Simulation summary

We ran r2SCAN with HSE06 band edges on the Cl_i defect in InAl3P4 in P-43m, No. 215 (atomically ordered alloy, growth limit most favourable to defect formation, chlorine chemical potential of -1.88 eV measured from the element) (remark: a lower state may be missing; the guest may have taken a host atom's site; an unsure finite-size correction; not checked against measurements) and found that its formation energy (charge +3, Fermi level at VBM) is 2.42 eV. When the reaction O-H* + AlCl3 → O-AlCl2* + HCl (first ligand exchange) on (-111) surface of monoclinic ZrO2, hydroxylated with 4.5 bridging OH per nm² (simulation box cross-sectional area: 1.33 nm2) is calculated with rev-vdW-DF2//r2SCAN+rVV10 (remark: not checked against measurements), the reaction energy from separated reactants to separated products is -1.91 eV. We ran rev-vdW-DF2 on the Mo_Ti defect 3.1 Å beneath the Si/Ti-terminated (210) surface of TiSi (b shortest, a longest axis (b < c < a)) and found that its vertical position of Mo above the clean surface's outermost atoms is -3.14 Å, its off-site displacement of Mo is 0.03 Å, its Mo–Si nearest-neighbour distance is 2.56 Å, its Mo–Ti nearest-neighbour distance is 2.90 Å, its Bader charge on Mo is 0.14 e and its max. host atom displacement is 0.10 Å. We ran r²SCAN on the Cd_Y defect in YAl3N4 in Cm, No. 8 (alloy with an ordered atomic arrangement) (remark: this charge state isn't settled) and found that its cadmium Bader net charge at a total defect charge of +3 is 0.93 e, its cadmium Bader net charge at a total defect charge of +2 is 0.82 e, its cadmium Bader net charge at a total defect charge of 0 is 0.93 e and its cadmium Bader net charge at a total defect charge of -1 is 0.91 e. We ran r2SCAN+rVV10 on one Cl2 molecule in methylated silica glass (SiCOH) with equal numbers of methyl groups and Si atoms (simulation cell Si22C22O33H66) (at the transition state in the bottleneck of one simulation cell, centered 2.22 Å from the nearest atom of the unperturbed glass, shortest contact Cl···H 2.73 Å) (remark: the glass is a bond-switching model; for the intact gas, which may also react with the glass; what the saddle joins is unconfirmed; the barrier is only a lower bound for its path; a lower path may be missing) and found that its net molecular charge (Bader) is 0.00 e, its length of the intramolecular bond (r_intra) is 1.981 Å, its displacement of the most displaced atom of the amorphous host is 2.18 Å and its host strain energy is 0.50 eV. When a free-standing (101) film of 6 cation layers cut from rutile (P42/mnm) GeO2 (2×1 cell, with 2 × (O added as a peroxide) on each face per 46 Å² cell) is calculated with r2SCAN+rVV10 (remark: not checked against measurements), the in-plane surface stress τ in the direction of the 8.81 Å cell vector (positive in tension) is -0.20 N/m, the surface stress τ transverse to the 8.81 Å unit-cell edge (τ > 0 tensile) is -0.62 N/m and the magnitude of the shear component of the surface stress along the 8.81 Å axis is 0.44 N/m. We ran BEEF-vdW on rescaled rev-vdW-DF2 geometries on substitutional Sc on the Ta site 0.9 Å below the N-terminated ε-TaN(10-11) surface (remark: the same calculation in rev-vdW-DF2 missed its lab check on pure metals) and found that its substitution energy E_sub (Sc on the Ta site, elemental solid reference states) is -1.14 eV and its impurity segregation energy, E(this site) − E(same site type 3.3 Å deep) is -0.67 eV. When an O atom (bonded to 4 In at 2.11 to 2.23 Å) in non-crystalline In-Ga oxide of metal composition In:Ga = 3:1 (quenched sample no. 6, free of defects) is calculated with r²SCAN (remark: such values missed their lab check; a learned potential made the glass), the C_Q(¹⁷O) is 2.49 MHz and the electric field gradient asymmetry parameter is 0.73.